Computed values

formula & system & method & remark & result \\
\hline
clean C54-TiSi$_{2}$(001) & surface Ti atom (bonded to H and 8 Si, and to C and In of the adsorbate; level with the adsorbate-free surface's top heavy atom) beside reacted InMe3 (split into C2H6In (on Si and Ti) and CH3 (on Si)), coverage 0.64 per nm² & RPBE ΔSCF on r2SCAN+rVV10 geometries & its lab check passed, but had no case like this; the thin slab distorts; the surface is metastable, as it has a lower form; other products may be lower & Ti 2p3/2 relative binding energy (substrate line set to zero) 0.63 eV \\
clean TiN(100) surface & surface Ti atom (bonded to 5 N, and to F of the adsorbate; 0.1 Å above the adsorbate-free surface's top heavy atom; one of 2 alike) beside reacted octafluorocyclobutane (split into C4F6 (on Ti) and 2 × F (on Ti)), coverage 0.86 per nm² & PBEsol ΔSCF on r2SCAN+rVV10 geometries & its lab check passed, but had no case like this; other products may be lower & Ti 2p3/2 relative binding energy (substrate line set to zero) 0.72 eV \\
clean (110) face of TiO$_{2}$ in the rutile structure & surface Ti atom (bonded to 6 O; 1.1 Å below the surface's top heavy atom; one of 6 alike) & HSE06 ΔSCF on r2SCAN+rVV10 geometries & less sure for a transition metal in a compound & Ti 2p3/2 relative binding energy (substrate line set to zero) -0.63 eV \\
clean Si-Co-Si trilayer-terminated CoSi$_{2}$(111) & Ti atom (bonded to 4 F, and to Co of the surface) of intact adsorbed TiF4, coverage 0.91 per nm² & PBEsol ΔSCF on r2SCAN+rVV10 geometries & not checked against measurements; less sure for a transition metal in a compound & Ti 2p3/2 BE shift from Ti with 4 bonded F neighbors in TiF$_{4}$ vapor (WF of the adsorbate-free surface added) -5.91 eV \\
clean RuAl(110) surface & Ti atom (bonded to 4 F, and to Ru of the surface) of intact adsorbed TiF4, coverage 1.00 per nm² & r2SCAN ΔSCF on r2SCAN+rVV10 geometries & not checked against measurements; less sure for a transition metal in a compound & Ti 2p3/2 BE shift from Ti with 4 bonded F neighbors in TiF$_{4}$ vapor (WF of the adsorbate-free surface added) -7.01 eV; initial-state (IS) shift of the Ti 2p3/2 core-electron binding energy from that of Ti attached to 4 F in gaseous TiF$_{4}$, corrected by adding the adsorbate-free surface's work function -1.97 eV; screening contribution to the Ti 2p3/2 binding energy shift with respect to Ti bound to 4 F in gaseous TiF$_{4}$, with the work function of the adsorbate-free surface added -5.04 eV \\
clean W(110) surface & Ti atom (in C8H23N4Ti; bonded to H and 4 N) of reacted Ti(NMe2)4 (split into C8H23N4Ti (on W) and H (on W)), coverage 0.88 per nm² & r2SCAN ΔSCF on r2SCAN+rVV10 geometries & not checked against measurements; other products may be lower; less sure for a transition metal in a compound & core-level Ti 2p3/2 binding-energy shift (relative to Ti bonded to 4 N in gaseous Ti(NMe2)4, after adding the adsorbate-free surface's work function) -0.76 eV; initial-state part of the Ti 2p3/2 shift (relative to Ti bonded to 4 N in gaseous Ti(NMe2)4, after adding the adsorbate-free surface's work function) 2.34 eV; final-state (screening) part of the Ti 2p3/2 shift (relative to Ti bonded to 4 N in gaseous Ti(NMe2)4, after adding the adsorbate-free surface's work function) -3.10 eV \\
Ru(0001), with a quarter layer of O in hcp hollows (2×2) & Ti atom (bonded to 4 I, and to O and 2 Ru of the surface) of intact adsorbed TiI4, coverage 0.99 per nm² & RPBE ΔSCF on r2SCAN+rVV10 geometries & not checked against measurements; partly dissociated, with a bond stretched by over 18%; at best metastable, as a reacted form is lower; a bond of the surface opens; less sure for a transition metal in a compound & core-level Ti 2p3/2 binding-energy shift (relative to Ti bonded to 4 I in gaseous titanium tetraiodide, after adding the adsorbate-free surface's work function) -2.91 eV \\